We ran r²SCAN on C on As's site next to Te on As's site in zinc-blende AlAs (F-43m) (charge 0, atom: C with 4 Al at 1.99 to 2.02 Å, part of the defect) and found that its QTAIM atomic charge of C in the ground state is -2.79 e.